r2SCAN+rVV10 predicts that SnMg2SiP4 (space group I-4, no. 82) has a volume of 22.7 Å³/atom.
r²SCAN predicts that Pd9Mn2Ta (space group I4/mmm, no. 139) has a largest atomic moment of 4.19 μB, a magnetisation of 0.00 T, a size of the spin polarisation at Fermi level of 0.00 % and a lead of parallel spins over the best other order of -17 meV per magnetic atom.
r²SCAN predicts that Sr6N3ClF2 (space group P-3m1, no. 164) has a net moment of 0.00 μB/atom.
r2SCAN+rVV10 gives In2Te2S (130) (space group Imm2, no. 44) an ionization energy of 5.94 eV.
r2SCAN+U predicts that CuBa2Si2O7 (space group P-42_1m, no. 113) has a largest atomic moment of 0.73 μB, a magnetisation of 0.00 T and a lead of parallel spins over the best other order of -4 meV per magnetic atom.
r2SCAN+rVV10 predicts that Hg2TeS (space group P3m1, no. 156) has a net moment of 0.00 μB/atom.
a photodiode's simulation (drift-diffusion, with HSE06's gap and AMSET on r2SCAN's bands) predicts that Bi2OS2 (space group P4/nmm, no. 129) has a photodiode bandwidth of 4.09 GHz, a bandwidth-efficiency product of 4.09 GHz, a saturation current density of 5855.1 A/cm² and a quantum efficiency at 430 nm of 100 %.
r2SCANh gives AgBSe2 (space group I-42d, no. 122) a static permittivity of 9.7.
r²SCAN gives ZnMgO2 (space group Pmc2_1, no. 26) a share of the positive part of the expansion at 300 K that modes with a negative Grüneisen parameter cancel, by r2SCAN of 17 %, a mean linear thermal expansion at 300 K in the full quasi-harmonic approximation by r2SCAN of 4.7 10⁻⁶/K and a thermoelastic relaxation strength at 300 K by r2SCAN of 2.91 parts per thousand.
r²SCAN predicts that LaMgSnH (space group P4/nmm) has a density of 5.49 g/cm³, an energy above competing phases of -62 meV/atom, a cohesive energy of 3.54 eV/atom and a states at Fermi level of 0.04 per eV per atom.
r²SCAN gives Zn2Cu3Ca (space group Cmmm, no. 65) a bulk modulus of 90 GPa.
linear response in r2SCAN predicts that Th2AsTe (space group R-3m, no. 166) has an electron-phonon coupling λ in r2SCAN of 0.45.